## amorphous-phase Ga₂O₃, Ga atom (neighbours O at 1.82, 1.83, 1.85 and 1.85 Å; nearest metal Ga at 2.96 Å; 2.15 Å from the defect) at an O vacancy holding one H (charge 0; as H on metal; the missing O was bonded to 3 Ga; nearest metals Ga at 2.2 Å, Ga at 2.4 Å, Ga at 2.6 Å, Ga at 3.1 Å and Ga at 3.3 Å)
HSE06 on r2SCAN geometries results
remark: not checked against measurements; a learned potential made the glass; this method's Ga and In couplings were 30 to 70% too small in two measured radicals; the isotropic part lacks core polarization; this form is never the stable one in HSE06
isotropic hyperfine coupling a_iso of gallium-69: -13.6 MHz
smallest-magnitude ⁶⁹Ga A-tensor principal value: -13.3 MHz
intermediate-magnitude ⁶⁹Ga A-tensor principal component: -13.6 MHz
⁶⁹Ga hyperfine principal value (largest in magnitude): -13.8 MHz

## amorphous InGaZnO_x (In/Ga/Zn molar ratio 1/4/1), Ga atom (neighbours O at 1.91, 1.94, 1.94, 1.94 and 2.03 Å; nearest metal Ga at 2.87 Å; 2.43 Å from the defect) at an O vacancy (charge +1; the missing O was bonded to 2 Ga; nearest metals Ga at 1.9 Å, Ga at 2.4 Å, Zn at 2.7 Å, Ga at 2.9 Å and Zn at 3.0 Å)
HSE06 on r2SCAN geometries results
remark: not checked against measurements; a learned potential made the glass; this method's Ga and In couplings were 30 to 70% too small in two measured radicals; the isotropic part lacks core polarization; this form is never the stable one in HSE06
isotropic hyperfine coupling a_iso of gallium-69: 62.0 MHz
smallest-magnitude ⁶⁹Ga A-tensor principal value: 55.7 MHz
intermediate-magnitude ⁶⁹Ga A-tensor principal component: 56.0 MHz
⁶⁹Ga hyperfine principal value (largest in magnitude): 74.3 MHz

## non-crystalline Ga-Zn oxide of metal composition Ga:Zn = 2:1, Ga atom (neighbours O at 1.86, 1.87, 1.87 and 1.89 Å; H at 1.95 Å; nearest metal Ga at 2.72 Å; 1.95 Å from the defect) at an O vacancy holding two H (charge +1; as two H on metals; the missing O was bonded to 2 Ga and 2 Zn; nearest metals Ga at 2.2 Å, Zn at 2.4 Å, Ga at 2.4 Å, Zn at 2.6 Å and Ga at 3.6 Å)
LAK on r2SCAN geometries results
remark: a learned potential made the glass; the isotropic part lacks core polarization; this form is never the stable one in HSE06
isotropic hyperfine coupling a_iso of gallium-69: -162 MHz
smallest-magnitude ⁶⁹Ga A-tensor principal value: -149 MHz
intermediate-magnitude ⁶⁹Ga A-tensor principal component: -165 MHz
⁶⁹Ga hyperfine principal value (largest in magnitude): -171 MHz

## low-density amorphous InGaZnO₄ (4.75 g/cm³), Ga atom (neighbours O at 1.80, 1.81 and 1.91 Å; nearest metal Ga at 2.97 Å; 1.84 Å from the defect) with the most spin in its sphere at an O vacancy (charge +1; the missing O was bonded to 1 In and 2 Ga; nearest metals In at 1.7 Å, Ga at 1.8 Å, Ga at 2.3 Å, Ga at 3.2 Å and Ga at 3.6 Å)
HSE06 on r2SCAN geometries results
remark: not checked against measurements; a learned potential made the glass; this method's Ga and In couplings were 30 to 70% too small in two measured radicals; the isotropic part lacks core polarization; this form is never the stable one in HSE06
isotropic hyperfine coupling a_iso of gallium-69: 1204 MHz
smallest-magnitude ⁶⁹Ga A-tensor principal value: 1147 MHz
intermediate-magnitude ⁶⁹Ga A-tensor principal component: 1149 MHz
⁶⁹Ga hyperfine principal value (largest in magnitude): 1317 MHz

## non-crystalline Ga-Zn oxide of metal composition Ga:Zn = 5:1, Ga atom (neighbours O at 1.90, 1.91, 1.91, 1.97 and 2.01 Å; nearest metal Ga at 2.84 Å; 5.17 Å from the defect) at an O vacancy (charge +1; the missing O was bonded to 3 Ga; nearest metals Ga at 1.9 Å, Ga at 2.1 Å, Ga at 2.4 Å, Ga at 2.4 Å and Ga at 3.2 Å)
LAK on r2SCAN geometries results
remark: not checked against measurements; a learned potential made the glass; the isotropic part lacks core polarization; this form is never the stable one in HSE06
isotropic hyperfine coupling a_iso of gallium-69: 34.8 MHz
smallest-magnitude ⁶⁹Ga A-tensor principal value: 32.1 MHz
intermediate-magnitude ⁶⁹Ga A-tensor principal component: 32.6 MHz
⁶⁹Ga hyperfine principal value (largest in magnitude): 39.8 MHz

## non-crystalline Ga-Zn oxide of metal composition Ga:Zn = 1:1, Ga atom (neighbours O at 1.80, 1.83 and 1.87 Å; nearest metal Zn at 2.65 Å; 1.49 Å from the defect) with the most spin in its sphere at an O vacancy (charge +1; the missing O was bonded to 1 Ga and 2 Zn; nearest metals Ga at 1.5 Å, Zn at 2.1 Å, Zn at 2.2 Å, Ga at 2.9 Å and Ga at 3.2 Å)
HSE06 on r2SCAN geometries results
remark: not checked against measurements; a learned potential made the glass; this method's Ga and In couplings were 30 to 70% too small in two measured radicals; the isotropic part lacks core polarization; this form is never the stable one in HSE06
isotropic hyperfine coupling a_iso of gallium-69: 1127 MHz
smallest-magnitude ⁶⁹Ga A-tensor principal value: 1062 MHz
intermediate-magnitude ⁶⁹Ga A-tensor principal component: 1070 MHz
⁶⁹Ga hyperfine principal value (largest in magnitude): 1249 MHz

## amorphous InGaZnO_x (In/Ga/Zn molar ratio 1/3/2), Ga atom (neighbours O at 1.82, 1.83 and 1.84 Å; nearest metal Ga at 2.67 Å; 1.9 Å from the defect) with the most spin in its sphere at an O vacancy (charge +1; the missing O was bonded to 2 Ga and 1 Zn; nearest metals Ga at 1.9 Å, Ga at 1.9 Å, Zn at 2.8 Å, Ga at 3.2 Å and Ga at 3.3 Å)
LAK on r2SCAN geometries results
remark: not checked against measurements; a learned potential made the glass; the isotropic part lacks core polarization; this form is never the stable one in HSE06
isotropic hyperfine coupling a_iso of gallium-69: 1017 MHz
smallest-magnitude ⁶⁹Ga A-tensor principal value: 948 MHz
intermediate-magnitude ⁶⁹Ga A-tensor principal component: 951 MHz
⁶⁹Ga hyperfine principal value (largest in magnitude): 1153 MHz